We ran optB88-vdW//r²SCAN+rVV10 on the reaction Co(CO)3(NO) → Co(CO)3* + NO* on Ru(0001) (clean surface) (1.01 nm² surface unit cell) (remark: r2SCAN+rVV10 missed its lab check on barriers; the saddle may be that of another motion) and found that its activation barrier (from the adsorbed state) is 0.44 eV and its transition-state energy (relative to the separated reactants) is -2.91 eV.

When the initial uptake of bis(ethylcyclopentadienyl)ruthenium with no inhibitor on disordered RuO2 layer on Ru(0001), with 3.8 OH per nm² (a model of ruthenium's native oxide) versus methylated amorphous SiO2 (a model of SiOCH), with 2.8 Si-CH3 and 1.4 OH per nm² (p_precursor = 10 Pa) is calculated with transition-state theory on optB88-vdW//r²SCAN+rVV10 (no better than guessing on published processes) (remark: r2SCAN+rVV10 missed its lab check on sticking probabilities; first steps on ideal surfaces, not a film's selectivity; one patch of a glass that a learned potential made; the slab may have a lower form; this approach missed its lab check on selectivity; uptake on SiOCH may be too high; uptake on oxidised Ru is rough), the log10 of the uptake rate on oxidised Ru over that on SiOCH (250 °C) is 13.7.

When H2 adsorbed on a full inhibitor layer of methanesulfonic acid (bound by MeSO3H → CH3SO3* + ½ H2; 5.6 per nm²) on bare TiN(100) surface (1.78 nm² surface unit cell) is calculated with rev-vdW-DF2//r²SCAN+rVV10 (remark: r2SCAN+rVV10 missed its lab check on layers' densities and losses), the molecular adsorption energy (negative if bound) is -0.06 eV.

We ran transition-state theory on optB88-vdW//r²SCAN+rVV10 on the reaction Ru(tmm)(CO)3 → Ru(tmm)(CO)2* + CO* (Ru(tmm)(CO)3 = tricarbonyl(trimethylenemethane)ruthenium) at a full inhibitor layer of (dimethylamino)dimethyl(octyl)silane (bound by SiMe2(nOct)(NMe2) → SiC12H28N* + ½ H2; 1.3 per nm²), less one molecule per cell, on Cu(111) (clean surface) (lateral cell area 1.48 nm², under 10 Pa of gas) (remark: not checked against measurements; with estimated vibrations) and found that its Arrhenius activation energy of the reaction from the adsorbed state (250 °C) is 0.54 eV, its log10 of the rate constant of the reaction from the adsorbed state in s⁻¹ (250 °C) is 7.9, its log10 of the reverse rate constant in s⁻¹ (250 °C) is 2.4 and its log10 of the forward rate per site in s⁻¹, ignoring the reverse reaction (250 °C) is 0.9.

We ran transition-state theory on r²SCAN+rVV10 on the reaction O-H* + MoCp2H2 → O-MoH(C5H5)2* + H2 (MoCp2H2 = bis(cyclopentadienyl)dihydridomolybdenum) on amorphous HfO2 with 6.7 OH per nm² (1.19 nm² cell, gas at 10 Pa) (remark: this method missed its lab check on sticking probabilities; one patch of a glass that a learned potential made; with estimated vibrations) and found that its log10 of the net rate per site in s⁻¹, ignoring competing reactions (150 °C) is -12.2, its log10 of the net rate per site in s⁻¹, ignoring competing reactions (250 °C) is -8.6, its log10 of the net rate per site in s⁻¹, ignoring competing reactions (350 °C) is -7.2 and its log10 of the net rate per site in s⁻¹, ignoring competing reactions (450 °C) is -6.2.

We ran transition-state theory on rev-vdW-DF2//r²SCAN+rVV10 on the reaction RuO4 → RuO3(H)* + O(H)* (in which its Ru-O bond parts, with what it took from the surface in brackets) on 4H-SiC(0001) surface with each outermost Si atom capped by a single H (lateral cell area 0.98 nm², under 10 Pa of gas) (remark: this method missed its lab check on sticking probabilities; on the hexagonally stacked one of this polytype's two terraces) and found that its log10 of the rate constant of the reaction from the adsorbed state in s⁻¹ (250 °C) is 8.2.

When the reaction C11H26NSi* + H2O → C11H27NOSi + H* at a full inhibitor layer of (dimethylamino)dimethyl(octyl)silane (bound by SiMe2(nOct)(NMe2) → SiC11H26N* + CH3*; 1.3 per nm²) on W(110) (clean surface) (1.48 nm² surface unit cell) is calculated with optB88-vdW//r²SCAN+rVV10 (remark: r2SCAN+rVV10 missed its lab check on layers' densities and losses; crowded by its periodic images; the reference surface relaxed to a lower form), the transition-state energy (relative to the separated reactants) is 1.15 eV.

When the reaction [C6H5O3P]H* + HfCl4 → [C6H5O3P]HfCl3* + HCl at a full inhibitor layer of phenylphosphonic acid (bound by PhPO3H2 + OH* → PC6H6O3* + H2O; 3.4 per nm²) on amorphous SiO2 with 4.1 OH per nm² (1.45 nm² cell, gas at 10 Pa) is calculated with transition-state theory on ωB97M-V//r²SCAN+rVV10 (remark: not checked against measurements; a chelated product may be lower; no saddle was found; one patch of a glass that a learned potential made; the products lie above the transition state; the slab has a lower form; with estimated vibrations), the log10 of the net rate per site in s⁻¹, ignoring competing reactions (150 °C) is -3.6.

When MoO2Cl2 adsorbed on a full inhibitor layer of aniline (bound by aniline → C6H6N* + H*; 3.6 per nm²), less one molecule per cell, on bare CoSi2(111) with the surface stacking sequence Si/Co/Si (1.10 nm² surface unit cell) is calculated with transition-state theory on optB88-vdW//r²SCAN+rVV10 (remark: not checked against measurements; with estimated vibrations), the Arrhenius activation energy of molecular desorption (400 °C) is 2.37 eV, the log10 of the rate constant of molecular desorption in s⁻¹ (250 °C) is -3.6, the log10 of the rate constant of molecular desorption in s⁻¹ (400 °C) is 1.5 and the log10 of the rate constant of molecular desorption in s⁻¹ (550 °C) is 4.7.

When the reaction O-H* + Hf(NMe2)4 → O-Hf(NMe2)3* + HNMe2 (Hf(NMe2)4 = tetrakis(dimethylamido)hafnium) at a full inhibitor layer of aniline (bound by aniline + OH* → C6H6N* + H2O; 3.3 per nm²) on hydroxylated hexagonal La2O3(0001), with 10.0 OH per nm² (1.20 nm² cell, gas at 10 Pa) is calculated with transition-state theory on r²SCAN+rVV10 (remark: not checked against measurements; a higher saddle may lie on the way; an unconfirmed saddle; the slab has a lower form; the surface has many forms, and lower ones may exist; with estimated vibrations), the log10 of the prefactor of the reaction from the adsorbed state in s⁻¹ (250 °C) is 7.2 and the log10 of the rate constant of the reaction from the adsorbed state in s⁻¹ (250 °C) is -12.3.

When the reaction MoCl5 → MoCl4* + Cl* at a full inhibitor layer of butanethiol (bound by BuSH + OH* → C4H9S* + H2O; 5.7 per nm²) on wurtzite-type CoO(0001) surface with a bridging OH coverage of 5.7 nm⁻² (model of the native oxide of Co) (lateral cell area 1.40 nm², under 10 Pa of gas) is calculated with transition-state theory on r²SCAN+rVV10 (remark: not checked against measurements; a higher saddle may lie on the way; a surface atom is drawn up, over an unknown barrier; from a constrained structure, not a true saddle; its electronic state is in doubt; other bonds change too; the inhibitors move aside, over an unknown barrier; the product can fall back, so it assumes a further step that takes 1 s; the top is only an upper limit; the top may be a constrained point on the way into the layer; with estimated vibrations), the log10 of the net rate per site in s⁻¹, ignoring competing reactions (250 °C) is -14.2 and the log10 of the net rate per site in s⁻¹, ignoring competing reactions (400 °C) is -11.1.

When the reaction [C4H9S]* + HfCl4 → Cl* + [C4H9S]HfCl3* at a full inhibitor layer of butanethiol (bound by BuSH → C4H9S* + ½ H2; 5.0 per nm²), less one molecule per cell, on Mo(110) + (2×1)-O(3-fold hollow) at θ = 1/2 (1.82 nm² surface unit cell) is calculated with optB88-vdW//r²SCAN+rVV10 (remark: not checked against measurements; the reference layer relaxed to a lower form), the reaction energy (from the separated reactants to the adsorbed products) is -1.43 eV and the reaction energy (from the separated reactants to the separated products) is 1.81 eV.

We ran transition-state theory on rev-vdW-DF2//r²SCAN+rVV10 on isopropoxodimethylaluminium adsorbed on disordered RuO2 on Ru(0001) with an OH density of 3.8 nm⁻² (ruthenium native-oxide model) (1.57 nm² surface unit cell) (remark: not checked against measurements; a lower, reacted state exists; its electronic state is in doubt; one patch of a glass that a learned potential made; the adsorbed molecule has a nearly broken bond; the reference surface relaxed to a lower form) and found that its Arrhenius activation energy of molecular desorption (250 °C) is 2.59 eV, its log10 of the rate constant of molecular desorption in s⁻¹ (150 °C) is -9.8, its log10 of the rate constant of molecular desorption in s⁻¹ (250 °C) is -3.9, its log10 of the rate constant of molecular desorption in s⁻¹ (350 °C) is 0.1 and its log10 of the rate constant of molecular desorption in s⁻¹ (450 °C) is 3.0.